DFT results

Calculations on NiAs2 in contact with 6H-SiC(000-1) with r2SCAN with HSE06 band edges (remark: this method failed its lab check) yield an n-type SBH of 1.20 eV and a p-type SBH of 1.71 eV.

With HSE06, we obtain for interfacial boron impurity on silicon lattice sites, ZrSi(001) on Si(111) (incorporated dose: 1.95x10^14 at/cm2) (remark: a nearly equal site gives another shift; a lone dopant may differ; an idealized interface; the same calculation in r2SCAN failed its lab check) an electron injection barrier at the contact of 0.87 eV and a p-type SBH of 0.28 eV.